| Crystal | Space group | experiment | Functional | Calculated band gap [eV] |
|---|---|---|---|---|
| Sr2ScTaO6 | P21/c | - | GW (G0W0@r2SCAN) | 5.8 |
| RbCdBO₃ | No. 198 | - | HSE06 | 3.3 |
| CdSb₂Se₄ | No. 166 | - | HSE06 | 0.6 |
| MgTl2Bi | P4/mmm | - | r2SCAN | 0.0 |
| Sr2PbSe3 | P-3m1 | - | HSE06 | 2.4 |
| Ca2NBr | R-3m | - | HSE06 | 3.5 |
| SnGeS3 | Cc | SnGeS3 (monoclinic): band gap = 2.23 eV | r2SCAN+rVV10 | 2.5 |
| Ga₅GeP₃S | No. 20 | - | HSE06 | 2.0 |